{"compound": "palladium silicide Pd₂Si", "space_group": "I4/mmm", "method": "hybrid DFT (HSE06)", "calculated band gap [eV]": 0.00, "expt.": "Pd2Si (P-62m): band gap = 0 eV (a metal, no gap)"}
{"compound": "PNO", "space_group": "P3₂", "method": "hybrid DFT (HSE06)", "calculated band gap [eV]": 7.21}